{"compound": "K₂S₂", "space_group": "P-62m", "method": "r2SCAN+rVV10", "bulk modulus K [GPa]": 22}
{"compound": "EuCa₃Cl₄F₄", "space_group": "P4mm", "method": "r2SCAN meta-GGA", "bulk modulus K [GPa]": 57}
{"compound": "CuLi₅Si₃O₉", "space_group": "P2₁", "method": "r2SCAN meta-GGA", "bulk modulus K [GPa]": 77}
{"compound": "ZnNaGe", "space_group": "P4/nmm", "method": "r2SCAN meta-GGA", "bulk modulus K [GPa]": 39}